First-principles data

* SiO₂/Si(111) interface, O atom (bonded to 2 Si at 1.63 to 1.64 Å with an angle of 150°; 0.0 Å from the defect's centre; 4.2 Å into the amorphous SiO2 from the interface) at an O dangling bond (backed by one Si) (charge +1; 4.2 Å into the amorphous SiO2 from the interface) in a stack: PBEsol ΔSCF on HSE06 geometries (remark: atoms' shifts narrowly missed their lab check; one small model of the interface; atoms move off their sites; the defect has rebonded away from its first site; a final state kept from drawing electrons into an empty level) final-state (screening) part of the O 1s shift (relative to the mean line inside the amorphous SiO2 without the defect) -0.32 eV
* ZnO(0001) (wurtzite, hydroxylated, 5.6 bridging OH/nm²), O atom (in CH4GaO; bonded to H and Ga, and to Zn of the surface) of the adsorbed product of the step O-GaMe2* + H2O → O-GaMe(OH)* + CH4 (earlier: GaMe3 binds at O-H and loses Me as CH4), 0.92 nm⁻² coverage: r2SCAN ΔSCF on r2SCAN+rVV10 geometries (remark: its lab check passed, but had no case like this; the slab has an unscreened polarization field; the product may have lower forms) final-state (screening) part of the O 1s shift (relative to the substrate's own line) 1.23 eV